First-principles data

Compound & Symmetry & System & Functional & Remark & Result & lab value \\
\hline
Zn$_3$AsCl$_3$ & Pm, monoclinic & - & WC & - & volume 25.1 A^3/atom & - \\
YNbO4 & Cmc21 & on the lattice of LaNbO4 & hybrid DFT (HSE06) & - & theoretical E$_g$^dir 4.741 eV & unstrained YNbO4 (C2/c): optical gap 4.3 eV (luminescence excitation spectrum) \\
Zn$_4$SnSe$_5$ & I$\bar{4}$, tetragonal & - & DFT (r2SCAN) & - & electron band mass 0.57 m0 & - \\
Ga$_2$In$_2$PAs$_3$ & P3m1, trigonal & - & PBEsol+D3(BJ) & - & theoretical E$_g$ 0.00 eV & - \\
LiAgCu & P3m1 & on the lattice of PdAgCu & DFT (PBEsol) & - & bulk resistivity × MFP, basal plane 7.452 10⁻¹⁶ Ω m²; ρλ figure of merit for c-axis transport 16.29 10⁻¹⁶ Ω m² & - \\
zircon-type GdAsO$_4$ & - & - & PBE0 & - & theoretical E$_g$ 6.83 eV & - \\
V$_4$NbSc & F$\bar{4}$3m, cubic & - & PET-OMAD-S (machine-learned potential) & without LO-TO splitting & maximum zone-center phonon frequency (no LO-TO splitting) 307 cm-1 & - \\
HfAu$_2$BaSe$_3$S & P1, triclinic & - & DD-RSH-CAM & - & theoretical E$_g$^dir 2.156 eV & - \\